Computed values

the bands' velocities (r²SCAN, with PBEsol's spin-orbit correction) gives ordered Hf2In0.5Ga0.5C in No. 187 (spin-orbit: if heavy) a r2SCAN plasma energy including any spin-orbit correction of 4.06 eV. the bands' velocities (r²SCAN, with PBEsol's spin-orbit correction) gives HfB in R-3m (spin-orbit: if heavy) a r2SCAN plasma energy including any spin-orbit correction of 4.02 eV. the bands' velocities (r²SCAN, with PBEsol's spin-orbit correction) predicts that intermetallic WIrPt in No. 44 (spin-orbit: if heavy) has a r2SCAN plasma energy including any spin-orbit correction of 5.99 eV. the bands' velocities (r²SCAN, with PBEsol's spin-orbit correction) predicts that the yttrium bismuth telluride Y2BiTe2 in No. 129 (spin-orbit: if heavy) has a r2SCAN plasma energy including any spin-orbit correction of 3.82 eV. the bands' velocities (r²SCAN, with PBEsol's spin-orbit correction) predicts that the calcium iridium silicide CaIrSi in No. 129 (spin-orbit: if heavy) has a r2SCAN plasma energy including any spin-orbit correction of 3.64 eV. the bands' velocities (r²SCAN, with PBEsol's spin-orbit correction) predicts that the calcium indium telluride CaIn2Te3 in No. 164 (spin-orbit: if heavy) has a r2SCAN plasma energy including any spin-orbit correction of 2.13 eV. the bands' velocities (r²SCAN, with PBEsol's spin-orbit correction) predicts that intermetallic Ta3W2Al in No. 123 (spin-orbit: if heavy) has a r2SCAN plasma energy including any spin-orbit correction of 2.96 eV.